First-principles data

| Formula | Space group | Method | N(EF) [per eV per atom] |
|---|---|---|---|
| niobium ruthenium arsenide (NbRuAs) | No. 189 | DFT (r2SCAN) | 0.75 |
| ZrAg₂Zn₃ intermetallic | No. 123 | DFT (r2SCAN) | 0.39 |
| niobium sulfide (Nb₇S₁₂) | No. 12 | r2SCAN+rVV10 | 0.48 |
| Ba₂Ag₅Ga₄ intermetallic | No. 69 | DFT (r2SCAN) | 0.53 |
| Mg2CoIrP2 | Ibam | DFT (r2SCAN) | 0.34 |
| CoPd₆Pt intermetallic | No. 12 | DFT (r2SCAN) | 1.11 |
| Sr₃BO₅ | No. 140 | DFT (r2SCAN) | 0.44 |
| lithium palladium antimonide (Li₂PdSb) | No. 216 | DFT (r2SCAN) | 0.31 |
| copper palladium selenide (CuPd₄Se₈) | No. 216 | DFT (r2SCAN) | 0.39 |
| Ti₆Mn₅Rh intermetallic | No. 71 | DFT (r2SCAN) | 0.65 |
| Mg₈PtAg₂ intermetallic | No. 12 | DFT (r2SCAN) | 0.33 |
| SrLa₃Pt₈ intermetallic | No. 160 | DFT (r2SCAN) | 0.52 |
| Y₄GePSe₂ | No. 10 | DFT (r2SCAN) | 0.22 |
| SrIrAl6 | P4/mmm | DFT (r2SCAN) | 0.32 |
| ScZrZnIn intermetallic | No. 47 | DFT (r2SCAN) | 0.43 |
| Sr2Au3Ge5 | Ibam | DFT (r2SCAN) | 0.30 |